Simulation summary

With DFT (r2SCAN), we obtain for monoclinic Pt2CoMn (space group P2/m, no. 10) a formation energy of -0.43 eV per atom.

Calculations on cubic GaCu2Ti3 (space group Fd-3m, no. 227) with DFT (r2SCAN) yield a largest atomic moment of 0.69 μB, a magnetisation of 0.38 T, a size of the spin polarisation at Fermi level of 50 % and a lead of parallel spins over the best other order of 27 meV per magnetic atom.

Calculations on the (001) face of monoclinic Cd7Zn2OHSe2S6Cl (space group P21/m, no. 11) with r²SCAN+D3 yield a semilocal ionisation energy of 7.04 eV and a semilocal electron affinity of 5.40 eV.

Calculations on orthorhombic GaSbO4 (space group Pnc2, no. 30) with r²SCAN+rVV10 yield a bulk modulus of 218 GPa.